Simulation summary

formula  space group  case  method  result
BrClILa  P1̄  2/2 SL  HSE06  formation energy per atom -2.25 eV atom⁻¹
BaSi₂SrZn₂  P4mm  -  PET-OMAD-S (machine-learned potential)  G_VRH 25.97 GPa; VRH-averaged elastic modulus E 64.45 GPa; elastic tensor component C11 78.76 GPa; elastic tensor component C12 25.90 GPa; elastic tensor component C13 28.69 GPa; elastic tensor component C33 54.14 GPa
AlGaSe₃  Pmm2  1/1 SL  PBEsol  directional harmonic mean hole mass ⟨1/mh*⟩⁻¹ 0.691 mₑ; G_VRH 19.99 GPa; VRH-averaged elastic modulus E 49.53 GPa; νH 0.239; vL (polycrystal) 3.591 km s⁻¹; polycrystalline shear wave velocity 2.103 km s⁻¹
CdHgS₂  R3m  -  r2SCAN  average volume per atom 25.8 Å³ per atom
YFeC2  Cc  -  HSE06  computed electronic band gap 0.00 eV
HfMn₄Zn  F4̄3m  -  PBEsol  a-axis length 6.701 Å; density 10.23 g/cm3; mean nearest-neighbour distance 2.489 Å; average distance from Mn to its 6 nearest neighbors 2.369 Å
CZn₂  Fm3̄m  -  TM  R at 589 nm 41.21 %; n at 589 nm 4.032; Im(ñ) at 589 nm 1.454; n at 193 nm 1.838; Im(ñ) at 193 nm 3.010
Co₂MnMoNi₄  P4/mmm  1/1 SL  SCAN+rVV10  density of states N(E) averaged over approximately EF ± 0.4 eV 0.727 states/eV per atom; spin polarization near the Fermi level -2.22 %; largest atomic spin magnetic moment 3.643 μB
NbPd₆Ta  Pmm2  1/1 SL  MS2  density of states N(E) averaged over approximately EF ± 0.4 eV 0.547 states/eV per atom
AuHfNiSi₂  I4̄m2  -  r2SCAN  density 10.81 g/cm3; mean nearest-neighbour distance 2.448 Å; a-axis length 3.818 Å; unit-cell edge length c 10.33 Å; average distance from Hf to its 16 nearest neighbors 3.069 Å
AuO₂P  Pm  -  HSE06+D3  average volume per atom 15.5 Å³ per atom
YSiGe  P6/mmm  1 + 1 superlattice  HSE06  average volume per atom 20.4 Å³ per atom
LaMnRh₂Y  Pmmm  1/1 SL  PET-OMat-S (machine-learned potential)  formation energy per atom -0.53 eV atom⁻¹
FeNiCo6Al4  Pmmm  2 + 2 superlattice  PBEsol  average volume per atom 11.1 Å³ per atom
BaCdSb₂  P4/nmm  -  HSE06  formation energy per atom -0.73 eV atom⁻¹
Ag₂CdGaInZn  Pm  1/1 SL  HSE06  density of states N(E) averaged over approximately EF ± 0.4 eV 0.246 states/eV per atom